Calculated properties

With r2SCAN meta-GGA, we obtain for a Cl atom occupying a Si lattice site in Pt<sub>2</sub>Si (space group No. 139) (remark: not checked against measurements) a relative formation energy of Cl (most stable site = 0) under extreme Pt-rich conditions, at which a native defect forms at no energy cost of 0.00 eV, a relative formation energy of Cl (most stable site = 0) under extreme Si-rich conditions, at which a native defect forms at no energy cost of 3.57 eV and a formation energy relative to the most stable Cl site, at the midpoint of the chemical potential range of 1.29 eV.
Calculations on Cl on Al's site in Al3Zr (space group I4/mmm) (the 4d Al site, D023 structure) with DFT (PBEsol) (remark: not checked against measurements) yield a relative formation energy of Cl (most stable site = 0) under extreme Al-rich conditions, at which a native defect forms at no energy cost of 2.16 eV, a relative formation energy of Cl (most stable site = 0) under extreme Zr-rich conditions, at which a native defect forms at no energy cost of 0.11 eV and a formation energy relative to the most stable Cl site, at the midpoint of the chemical potential range of 0.43 eV.
Calculations on a Cl interstitial defect in Al<sub>3</sub>Ti (space group No. 139) (D022 structure) with r2SCAN meta-GGA (remark: not checked against measurements; a host atom left its site as it relaxed) yield a relative formation energy of Cl (most stable site = 0) under extreme Al-rich conditions, at which a native defect forms at no energy cost of 2.58 eV, a relative formation energy of Cl (most stable site = 0) under extreme Ti-rich conditions, at which a native defect forms at no energy cost of 2.84 eV and a formation energy relative to the most stable Cl site, at the midpoint of the chemical potential range of 2.51 eV.
With DFT (PBEsol), we obtain for off-center substitutional Cl at the Ni site in NiSi<sub>2</sub> (space group No. 225) (remark: not checked against measurements; the real crystal may never be dilute in its defects) a relative formation energy of Cl (most stable site = 0) under extreme Ni-rich conditions, at which a native defect forms at no energy cost of 2.06 eV, a relative formation energy of Cl (most stable site = 0) under extreme Si-rich conditions, at which a native defect forms at no energy cost of 0.00 eV and a formation energy relative to the most stable Cl site, at the midpoint of the chemical potential range of 1.00 eV.
Calculations on off-center substitutional Cl at the W site in W<sub>5</sub>Si<sub>3</sub> (space group No. 140) (the 4b W site) with r2SCAN meta-GGA (remark: not checked against measurements) yield a relative formation energy of Cl (most stable site = 0) under extreme W-rich conditions, at which a native defect forms at no energy cost of 0.37 eV, a relative formation energy of Cl (most stable site = 0) under extreme Si-rich conditions, at which a native defect forms at no energy cost of 0.24 eV and a formation energy relative to the most stable Cl site, at the midpoint of the chemical potential range of 0.24 eV.
With RPBE, we obtain for a Cl atom occupying an Al lattice site in Ni<sub>5</sub>Al<sub>3</sub> (space group No. 65) (the 2b Al site, with the a axis shorter than b) (remark: not checked against measurements) a relative formation energy of Cl (most stable site = 0) under extreme Ni-rich conditions, at which a native defect forms at no energy cost of 0.00 eV, a relative formation energy of Cl (most stable site = 0) under extreme Al-rich conditions, at which a native defect forms at no energy cost of 0.34 eV and a formation energy relative to the most stable Cl site, at the midpoint of the chemical potential range of 0.00 eV.